formula  space group  system  experiment  theory  result
ordered Hg0.4Zn0.6S  #8  -  -  PBEsol  cell parameter a 6.770 angstrom; cell parameter along the b axis 3.909 angstrom; unit cell dimension c 16.41 angstrom
In1 N3 Sc1 Y1  #12  Cd atom occupying an In lattice site (Cd_In) (site 2 of 2), Cd doping level: 16.7%  -  r2SCAN  cell parameter a 10.44 angstrom; cell parameter along the b axis 4.721 angstrom; unit cell dimension c 6.702 angstrom; average nearest-neighbor distance at the 6-coordinate dopant site 2.486 angstrom; ΔV_atom/V_atom 0.382 %
Pt2 S2 Se1 Te1  #6  Br atom occupying a Te lattice site (Br_Te), 1-in-4 replacement  -  PBE+D3(BJ)  cell parameter a 4.989 angstrom; cell parameter along the b axis 3.702 angstrom; unit cell dimension c 6.465 angstrom; average nearest-neighbor distance at the 3-coordinate dopant site 2.673 angstrom; ΔV_atom/V_atom 0.157 %
Al1 As1 Ga4 P4  #8  -  -  r2SCAN  cell parameter a 6.730 angstrom; cell parameter along the b axis 3.885 angstrom; unit cell dimension c 16.03 angstrom
ordered Mg0.75Zn0.25O  #65  Au atom occupying a Zn lattice site (Au_Zn), 1-in-4 replacement  -  PBEsol  cell parameter a 5.961 angstrom; cell parameter along the b axis 8.719 angstrom; unit cell dimension c 2.993 angstrom; average nearest-neighbor distance at the 6-coordinate dopant site 2.277 angstrom; ΔV_atom/V_atom 3.062 %
ordered Ge0.25Si0.75O2  #65  -  -  PBE  cell parameter a 6.053 angstrom; cell parameter along the b axis 6.106 angstrom; unit cell dimension c 5.496 angstrom
Al1 In1 O3  #155  Pb atom occupying an In lattice site (Pb_In), 1-in-8 replacement  -  PBE  cell parameter a 5.276 angstrom; unit cell dimension c 13.79 angstrom; average nearest-neighbor distance at the 6-coordinate dopant site 2.352 angstrom; ΔV_atom/V_atom 1.575 %
Al6 Ni1 Pt3  #156  Hg atom occupying an Al lattice site (Hg_Al) (site 1 of 6), Hg doping level: 4.17%  -  PBEsol  cell parameter a 4.178 angstrom; unit cell dimension c 10.24 angstrom; average nearest-neighbor distance at the 6-coordinate dopant site 2.663 angstrom; ΔV_atom/V_atom 1.106 %
V2H  I41/amd  -  a = 6.035 Å (β1, tetragonal, neutron diffraction)  r2SCAN  cell parameter a 5.853 angstrom; unit cell dimension c 6.668 angstrom
tetratantalum hafnium pentacarbide  #12  -  -  PBEsol  cell parameter a 10.48 angstrom; cell parameter along the b axis 3.159 angstrom; unit cell dimension c 7.750 angstrom
C2 Si1 Ta1  #186  -  -  PBEsol  cell parameter a 3.204 angstrom; unit cell dimension c 10.98 angstrom; density 7.928 g/cm³; ⟨d_NN⟩ 1.958 angstrom; shortest interatomic distance 1.917 angstrom
hexagonal gallium telluride  #194  -  a = 4.06, c = 16.96 Å (GaS type); GaTe (monoclinic, C2/m): density = 5.44 g/cm³  PBE+D3(BJ)  cell parameter a 4.073 angstrom; unit cell dimension c 16.66 angstrom; density 5.477 g/cm³; ⟨d_NN⟩ 2.563 angstrom; average spacing between neighboring layers 8.328 angstrom